Calculated properties

[ωB97M-V//ωB97X-D3(BJ)] reactant complex (RC) of the protolysis AlCl₃(g) + PH₃(g) → Al(PH₂)Cl₂(g) + HCl(g), singlet spin state (remark: not checked against measurements): enthalpy relative to the separated reactants at 298 K = -73.0 kJ mol⁻¹
[PBE0-D3(BJ)//ωB97X-D3(BJ)] product complex for the gas-phase ligand-exchange reaction RhCl(PF₃)₂ + SiH₂I₂ → RhI(PF₃)₂ + SiH₂ClI, singlet spin state (remark: not checked against measurements): enthalpy relative to the separated reactants at 298 K = -154.7 kJ mol⁻¹
[PW6B95-D3(BJ)//ωB97X-D3(BJ)] the reactant complex of the gas-phase protolysis Cu(dmap)2 + N2H4 → Cu(NH2NH)(dmap) + Hdmap, doublet; Hdmap: 1-dimethylamino-2-propanol, dmap: 1-dimethylamino-2-propoxide (remark: not checked against measurements): enthalpy relative to the separated reactants at 298 K = -41.3 kJ mol⁻¹
[PW6B95-D3(BJ)//ωB97X-D3(BJ)] product complex of the gas-phase protolysis Pt(MeCp)(CH3)3 + CH3SH → Pt(CH3S)(CH3)3 + MeCpH, singlet; MeCpH: 1-methylcyclopentadiene (remark: not checked against measurements): enthalpy relative to the separated reactants at 298 K = 5.6 kJ mol⁻¹